Simulation summary

With harmonic transition-state theory on rev-vdW-DF2, we obtain for the reaction PF3* → PF2* + F* on Ni/Si-terminated NiSi(010) (axes b < a < c) (remark: this method missed its lab check on barriers) a log10 of the forward rate coefficient in s⁻¹ at 200 °C of 7.8, a log10 of the forward rate coefficient in s⁻¹ at 300 °C of 8.7, a log10 of the forward rate coefficient in s⁻¹ at 400 °C of 9.2, a log10 of the reverse rate constant in s⁻¹ at 300 °C, per site at unit coverages of -0.7 and a reactive sticking coefficient at 300 °C (log10) of -0.1.
With harmonic transition-state theory on r²SCAN+rVV10//rev-vdW-DF2, we obtain for the reaction (CH3)2NNH2* → N(CH3)2* + NH2* on Ir(111) precovered with 1.9 hfac per nm² (1.61 nm² cell, hfac: hexafluoroacetylacetonate) (remark: the same calculation in rev-vdW-DF2 missed its lab check on clean surfaces' barriers; may be too fast, as any rise to the separated fragments isn't counted) a log10 of the forward rate coefficient in s⁻¹ at 200 °C of 9.4, a log10 of the forward rate coefficient in s⁻¹ at 300 °C of 10.2 and a log10 of the forward rate coefficient in s⁻¹ at 400 °C of 10.8.
With harmonic transition-state theory on optB88-vdW//rev-vdW-DF2, we obtain for the surface reaction Ru(acac)2(CO)2* -> Ru(acac)(CO)2* + acac* on the (10-15) surface of Ru precovered with 5.9 O per nm² (1.69 nm² cell, acac: acetylacetonate) (remark: the same calculation in rev-vdW-DF2 missed its lab check on clean surfaces' barriers; the layer rearranges into a higher form than its reference, and a lower one may exist; the search may have missed a lower arrangement of the layer; DFT didn't follow the whole path; may be too fast, as any rise to the separated fragments isn't counted) a log10 of the forward rate coefficient in s⁻¹ at 200 °C of 2.2, a log10 of the forward rate coefficient in s⁻¹ at 300 °C of 4.3, a log10 of the forward rate coefficient in s⁻¹ at 400 °C of 5.7 and a log10(sr) at 300 °C, with sr the reactive sticking coefficient without blocking by the layer of 0.0.
Calculations on the reaction Al(CH3)2Cl* → Al(CH3)Cl* + CH3* on Al/Ni-terminated NiAl(110) precovered with 1.2 iPr-dad per nm² (1.64 nm² cell, iPr-dad: 1,4-diisopropyl-1,4-diazabutadiene) with harmonic transition-state theory on rev-vdW-DF2 (remark: this method missed its lab check on clean surfaces' barriers; may be too fast, as any rise to the separated fragments isn't counted) yield a log10 of the forward rate coefficient in s⁻¹ at 200 °C of 7.9, a log10 of the forward rate coefficient in s⁻¹ at 300 °C of 8.7, a log10 of the forward rate coefficient in s⁻¹ at 400 °C of 9.3 and a log10(sr) at 300 °C, with sr the reactive sticking coefficient without blocking by the layer of 0.0.
Calculations on CH3OH* → CH3* + OH* on C6H6/Mo(110) (C6H6 precoverage = 1.7 nm⁻²) (slab area 1.75 × 10⁻¹⁴ cm² per cell) with harmonic transition-state theory on rev-vdW-DF2 (remark: this method missed its lab check on clean surfaces' barriers; the program warned about an electronic state) yield a log10 of the forward rate coefficient in s⁻¹ at 200 °C of 4.6, a log10 of the forward rate coefficient in s⁻¹ at 300 °C of 6.2, a log10 of the forward rate coefficient in s⁻¹ at 400 °C of 7.4 and a log10 of the reverse rate constant in s⁻¹ at 300 °C, per site at unit coverages of -10.5.
With harmonic transition-state theory on rev-vdW-DF2, we obtain for CHCHCCH(O)CH2CH2CC* dissociation to CHCHCCH(O)CH2CHCC* + H* at the (100) surface of rhodium (remark: this method missed its lab check on barriers) a log10 of the forward rate coefficient in s⁻¹ at 200 °C of 3.0, a log10 of the forward rate coefficient in s⁻¹ at 300 °C of 4.8, a log10 of the forward rate coefficient in s⁻¹ at 400 °C of 6.1 and a log10 of the reverse rate constant in s⁻¹ at 300 °C, per site at unit coverages of 8.6.
With harmonic transition-state theory on rev-vdW-DF2, we obtain for the migration of CH3C(O)CC(CH3)O from adsorbed Co(CH3C(O)CC(CH3)O)(acac) onto the Co/Si-terminated CoSi2(110) surface to leave adsorbed Co(acac) (acac: acetylacetonate) (remark: this method missed its lab check on barriers; the barrier may be too low, as DFT didn't follow the whole path; the barrier may be far too high, as the path may not begin at the reactant's lowest pose) a log10 of the forward rate coefficient in s⁻¹ at 200 °C of 6.7, a log10 of the forward rate coefficient in s⁻¹ at 300 °C of 7.6 and a log10 of the forward rate coefficient in s⁻¹ at 400 °C of 8.3.
Calculations on SiH3N(CH3)2(ads) → N(CH3)2(ads) + SiH3(ads) on Mo3Si(110) (Si termination, Cl precoverage 8.9 nm⁻²) (slab area 1.35 × 10⁻¹⁴ cm² per cell) with harmonic transition-state theory on r²SCAN+rVV10//rev-vdW-DF2 (remark: the same calculation in rev-vdW-DF2 missed its lab check on clean surfaces' barriers; the surface itself rearranges; the layer rearranges into a higher form than its reference, and a lower one may exist; may be too fast, as any rise to the separated fragments isn't counted) yield a log10 of the forward rate coefficient in s⁻¹ at 200 °C of -25.0, a log10 of the forward rate coefficient in s⁻¹ at 300 °C of -18.9, a log10 of the forward rate coefficient in s⁻¹ at 400 °C of -14.7 and a log10(sr) at 300 °C, with sr the reactive sticking coefficient without blocking by the layer of -30.9.
Calculations on the reaction Al(C2H5)F2* → Al(C2H5)F* + F* on Al/Ru-terminated RuAl(110) with harmonic transition-state theory on r²SCAN+rVV10//rev-vdW-DF2 (remark: the same calculation in rev-vdW-DF2 missed its lab check on barriers; the slab's lower magnetic state isn't used) yield a log10 of the forward rate coefficient in s⁻¹ at 200 °C of 7.4, a log10 of the forward rate coefficient in s⁻¹ at 300 °C of 8.7, a log10 of the forward rate coefficient in s⁻¹ at 400 °C of 9.7, a log10 of the reverse rate constant in s⁻¹ at 300 °C, per site at unit coverages of 13.1 and a reactive sticking coefficient at 300 °C (log10) of 0.0.
With harmonic transition-state theory on RPBE//rev-vdW-DF2, we obtain for the reaction Al(N(CH3)2)Cl2* → Al(N(CH3)2)Cl* + Cl* on Al/Cu-terminated η2-CuAl(001) (axes b < c < a) a log10 of the forward rate coefficient in s⁻¹ at 200 °C of 7.8, a log10 of the forward rate coefficient in s⁻¹ at 300 °C of 8.7, a log10 of the forward rate coefficient in s⁻¹ at 400 °C of 9.3, a log10 of the reverse rate constant in s⁻¹ at 300 °C, per site at unit coverages of 8.0 and a reactive sticking coefficient at 300 °C (log10) of 0.0.
With harmonic transition-state theory on optB88-vdW//rev-vdW-DF2, we obtain for the reaction Al(acac)(CH3)2* → Al(acac)(CH3)* + CH3* on Pt(111) (acac: acetylacetonate) (remark: the same calculation in rev-vdW-DF2 missed its lab check on barriers; a bond is so stretched that an adsorbate may be little more than its pieces) a log10 of the forward rate coefficient in s⁻¹ at 200 °C of 11.1, a log10 of the forward rate coefficient in s⁻¹ at 300 °C of 11.6 and a log10 of the forward rate coefficient in s⁻¹ at 400 °C of 11.9.
Calculations on the reaction O2* → 2 O* on Al/Cu-terminated θ-CuAl2(101) with harmonic transition-state theory on RPBE//rev-vdW-DF2 (remark: it probably has a faster way to split) yield a log10 of the forward rate coefficient in s⁻¹ at 200 °C of 12.7, a log10 of the forward rate coefficient in s⁻¹ at 300 °C of 12.8, a log10 of the forward rate coefficient in s⁻¹ at 400 °C of 12.8, a log10 of the reverse rate constant in s⁻¹ at 300 °C, per site at unit coverages of -25.7 and a reactive sticking coefficient at 300 °C (log10) of 0.0.